Computed values

r²SCAN+U+rVV10 gives CoMn2O6 (P-31m, no. 162) a density-of-states mass of conduction electrons of 2.6 m0, a conduction band effective density of states Nc at 300 K of 1e+20 cm^-3, a CB1–CB2 separation within the CBM spin channel of 0.00 eV, a separation between the spin-up and spin-down conduction band minima of 0.15 eV, a valence-band hole effective mass of 2.4 m0 and a hole DOS mass mdh of 8.3 m0. r²SCAN+U predicts that HgFeNpO6 (P42nm) has a net spin moment of 0.0 μ_B/atom. DFT-r2SCAN predicts that Ba2BiPdO6 (C2/m, no. 12) has a ⟨μ_spin(Pd)⟩ including induced moments of 1 μ_B. r²SCAN+SOC predicts that K2PbZn2S4 (C2/m) has a valence-band spin splitting of 0.00 meV, an α (VB spin splitting) of 0.00 eV Å, a spin-orbit-induced spin splitting in the conduction band of 0.00 meV and a conduction-band spin-splitting coefficient α of 0.00 eV Å. DFT-r2SCAN gives IrSi3P3 (P1, no. 1) an energy spacing of the two uppermost valence bands of 0.50 eV. DFT-r2SCAN predicts that Tb2Ir3Ge5 (Ibam, no. 72) has a volume-normalised absorption cross-section of a small spherical particle in water over 400–700 nm of 12 μm²/μm³ and a volume-normalised absorption cross-section of a small spherical particle in water over 700–1350 nm of 6.4 μm²/μm³. DFT-r2SCAN gives EuBiW2O9 (Pnma) a computed minimum direct band gap of 0.41 eV and a computed energy gap including spin-orbit interaction of 0.41 eV. DFT-r2SCAN predicts that ZnAl2Se3S (P1, no. 1) has an elastic stiffness constant C44 of 40.2 GPa, an elastic stiffness constant C55 of 40.3 GPa, an elastic stiffness constant C66 of 38.9 GPa, an elastic stiffness constant C14 of 0.5 GPa, an elastic stiffness constant C15 of -3.3 GPa and an elastic stiffness constant C16 of 2.6 GPa.